Calculated properties

Cu₂O(100) with 5.6×10¹⁴ cm⁻² bridging OH (copper native oxide model), reaction Mo(NMe2)4 → Mo(NMe2)3* + NMe2* (with further changes of bonds; Mo(NMe2)4 = tetrakis(dimethylamido)molybdenum), A = 1.43 nm² per cell | r²SCAN+rVV10 (remark: other bonds change too) | length of the new Mo-O bond in the product 1.86 Å | length of the new N-Cu bond in the product 1.90 Å
amorphous TiO₂ film surface with an areal OH density of 4.1/nm², reaction Mo(PhEt)2 → Mo(PhEt)* + PhEt (Mo(PhEt)2 = bis(ethylbenzene)molybdenum), A = 1.46 nm² per cell | r²SCAN+rVV10 (remark: one patch of a glass that a learned potential made) | length of the new Mo-O bond in the product 2.18 Å
amorphous SiO₂ film surface with an areal OH density of 4.1/nm², reaction O-H* + MoCp2H2 → O-MoH2(C5H5)* + CpH (MoCp2H2 = bis(cyclopentadienyl)dihydridomolybdenum), A = 1.45 nm² per cell | r²SCAN+rVV10 (remark: one patch of a glass that a learned potential made; the reference surface relaxed to a lower form; the slab has a lower form) | length of the new Mo-O bond in the product 1.95 Å
bare (1̄11) surface of monoclinic HfO₂, reaction MoCl5 → MoCl4* + Cl* (dissociative adsorption), A = 1.31 nm² per surface cell | r²SCAN+rVV10 | length of the new Mo-O bond in the product 1.75 Å | length of the new Cl-Hf bond in the product 2.40 Å
TiN(111) covered by a complete O layer continuing the N sublattice, with H on one third of the O atoms, reaction Mo(MeCp)(CO)2(NO) → Mo(MeCp)(CO)(NO)* + CO (Mo(MeCp)(CO)2(NO) = dicarbonyl(methylcyclopentadienyl)(nitrosyl)molybdenum), A = 0.93 nm² per cell | r²SCAN+rVV10 | length of the new Mo-O bond in the product 2.23 Å
α-Al₂O₃(0001), hydroxylated, 15.3 bridging OH groups/nm², reaction O-H* + MoCl5 → O-MoCl4* + HCl (first ligand exchange), A = 1.37 nm² per surface cell | r²SCAN+rVV10 | length of the new Mo-O bond in the product 1.70 Å